Calculated properties

[mTASK] Li5HCl4 (I4/mmm), +2% axial strain along [110] at fixed cross-section: calculated band gap Eg = 8.8 eV
[GGA-PBEsol] Mg6O5Se (C2/m): calculated band gap Eg = 2.7 eV
[HSE06+D3(BJ)] Zr2NbMoS8 (Imm2): calculated band gap Eg = 0.0 eV
[HSE] Mn2NiMoO6 (R3) (remark: doubtful): calculated band gap Eg = 0.0 eV